Computed values

PBEsol gives a superlattice of alternating rutile TiO₂ and ZrO₂ layers in the (100) orientation (stress-free P2 phase, 3/3 cation-plane repeat, a, b, c directions of ideal rutile) (remark: the same calculation in PBEsol on the r2SCAN+rVV10 structure missed its lab check) an electronic dielectric constant along a of 5.79, an ion-clamped dielectric constant along b of 5.89 and a high-frequency dielectric constant along c of 6.17. PBEsol on r2SCAN+rVV10 geometries predicts that perovskite SrTiO3 with 1 Ga for Ti and 1 interstitial H in 4 formula units (lowest arrangement found, stress-free, space group Pm, pseudocubic axes a ≤ b ≤ c) (remark: this method missed its lab check) has an electronic dielectric constant along a of 5.49, an ion-clamped dielectric constant along b of 5.50 and a high-frequency dielectric constant along c of 5.19. PBEsol predicts that silicon-alloyed rutile TiO₂ containing 1 Si in place of Ti per 16 formula units (stress-free, space group Fmm2, the ideal rutile cell's axes a ≤ b) (remark: the same calculation in PBEsol on the r2SCAN+rVV10 structure missed its lab check) has an electronic dielectric constant along a of 6.95, an ion-clamped dielectric constant along b of 6.95 and a high-frequency dielectric constant along c of 8.38. LDA gives rutile-type TiO₂ with 1 substitutional Ga on the Ti sublattice and 1 interstitial Li per 8-formula-unit cell (most favorable arrangement found, cell and ions relaxed, space group P1̄, axes referred to ideal rutile, a ≤ b) (remark: the same calculation in PBEsol on the r2SCAN+rVV10 structure missed its lab check) an electronic dielectric constant along a of 6.45, an ion-clamped dielectric constant along b of 6.71 and a high-frequency dielectric constant along c of 7.78. PBEsol on r2SCAN+rVV10 geometries gives perovskite-type SrTiO₃ in which magnesium replaces 1 of the strontium atoms in 4 formula units (stress-free, space group Pm, pseudocubic axes a ≤ b ≤ c) (remark: this method missed its lab check) an electronic dielectric constant along a of 5.85, an ion-clamped dielectric constant along b of 5.73 and a high-frequency dielectric constant along c of 5.10. PBEsol predicts that an anatase cell of 8 TiO₂ units with 1 Ga and 1 Sb occupying Ti positions (most stable configuration found, cell and ions fully relaxed, P4̄2m symmetry, ideal anatase axes (a ≤ b)) (remark: the same calculation in PBEsol on the r2SCAN+rVV10 structure missed its lab check) has an electronic dielectric constant along a of 6.11, an ion-clamped dielectric constant along b of 6.11 and a high-frequency dielectric constant along c of 5.70. PBEsol gives CdSnO₃ (perovskite) (equilibrium Pnma lattice, pseudocubic axes a, b, c from shortest to longest) (remark: the same calculation in PBEsol on the r2SCAN+rVV10 structure missed its lab check; the gap is narrow, which makes responses unsure) an electronic dielectric constant along a of 5.32, an ion-clamped dielectric constant along b of 5.32 and a high-frequency dielectric constant along c of 5.29. LDA predicts that perovskite SrSnO3 ((001) film at +3% biaxial strain, space group Pnma, pseudocubic axes a ≤ b) (remark: the same calculation in PBEsol on the r2SCAN+rVV10 structure missed its lab check) has an electronic dielectric constant along a of 4.58, an ion-clamped dielectric constant along b of 4.58 and a high-frequency dielectric constant along c of 4.45. PBEsol on r2SCAN+rVV10 geometries gives perovskite-type SrTiO₃ co-doped on the Ti sublattice with 1 Y and 1 Ta per 8 formula units (zero-stress geometry in P1, lowest-energy atomic arrangement found, axes chosen so that a_pc ≤ b_pc ≤ c_pc) (remark: this method missed its lab check) an electronic dielectric constant along a of 5.47, an ion-clamped dielectric constant along b of 5.46 and a high-frequency dielectric constant along c of 5.24. PBEsol on r2SCAN+rVV10 geometries predicts that (In, F) co-doped anatase TiO₂ (1 In_Ti + 1 F_O in 8 f.u.) (lowest arrangement found, stress-free, space group Cmm2, the ideal anatase cell's axes a ≤ b) (remark: this method missed its lab check) has an electronic dielectric constant along a of 5.83, an ion-clamped dielectric constant along b of 6.34 and a high-frequency dielectric constant along c of 5.81. PBEsol on r2SCAN+rVV10 geometries predicts that perovskite-type SrTiO₃ in which hafnium replaces 6 of the titanium atoms in 8 formula units (space group P21, single quasi-random configuration, relaxed stress-free cell, referred to pseudocubic axes a ≤ b ≤ c) (remark: this method missed its lab check) has an electronic dielectric constant along a of 4.79, an ion-clamped dielectric constant along b of 4.80 and a high-frequency dielectric constant along c of 4.66. LDA gives Ruddlesden-Popper Sr3Hf2O7 ((001) film at +2% biaxial strain, space group Cmc21, the ideal Ruddlesden-Popper cell's axes a ≤ b) (remark: the same calculation in PBEsol on the r2SCAN+rVV10 structure missed its lab check) an electronic dielectric constant along a of 4.23, an ion-clamped dielectric constant along b of 4.23 and a high-frequency dielectric constant along c of 4.18. PBEsol on r2SCAN+rVV10 geometries gives LaGaO₃ (perovskite) (equilibrium Pnma lattice, pseudocubic axes a, b, c from shortest to longest) (remark: this method missed its lab check) an electronic dielectric constant along a of 5.03, an ion-clamped dielectric constant along b of 5.13 and a high-frequency dielectric constant along c of 5.13. LDA predicts that LaAlO₃ (perovskite) ((110) film at -2% biaxial strain, space group Imma, pseudocubic axes a ≤ b) (remark: the same calculation in PBEsol on the r2SCAN+rVV10 structure missed its lab check) has an electronic dielectric constant along a of 4.79, an ion-clamped dielectric constant along b of 4.79 and a high-frequency dielectric constant along c of 4.71. PBEsol on r2SCAN+rVV10 geometries gives the 8-formula-unit anatase TiO₂ cell containing 1 Be_Ti and 1 oxygen vacancy (V_O) (energetically preferred among sampled configurations, mechanically free, P1 structure, axes a ≤ b of the anatase parent cell) (remark: this method missed its lab check) an electronic dielectric constant along a of 5.88, an ion-clamped dielectric constant along b of 5.30 and a high-frequency dielectric constant along c of 5.47. PBEsol on r2SCAN+rVV10 geometries gives perovskite-type CaTiO₃ in which tin replaces 6 of the titanium atoms in 8 formula units (space group P21, single quasi-random configuration, relaxed stress-free cell, referred to pseudocubic axes a ≤ b ≤ c) (remark: this method missed its lab check) an electronic dielectric constant along a of 4.59, an ion-clamped dielectric constant along b of 4.67 and a high-frequency dielectric constant along c of 4.64.